{"compound": "trigonal AlMgLiH₆", "space_group": "P321", "method": "r²SCAN", "elastic tensor component C11 [GPa]": 99.4, "elastic tensor component C12 [GPa]": 23.0, "elastic tensor component C13 [GPa]": 25.6, "elastic tensor component C33 [GPa]": 82.4, "elastic tensor component C44 [GPa]": 34.4, "elastic tensor component C14 [GPa]": 2.2}
{"compound": "monoclinic BiGeF₇", "space_group": "P2₁", "method": "r²SCAN", "elastic tensor component C46 [GPa]": 1.1}